First-principles data

With r²SCAN+rVV10, we obtain for the clean IrO2(110) surface with an adsorbed W_5 cluster (minimum-energy surface-parallel geometry) (remark: the thin slab distorts) a closest W···W contact within the cluster of 2.40 angstrom, a shortest bond length to surface O of 1.93 angstrom, a Q_Bader of the cluster of 4.42 e, a net Hirshfeld spin moment of the cluster of 1.4 Bohr magnetons and an adhesion energy relative to the free cluster frozen in its supported geometry (positive = bound) of 21.41 eV.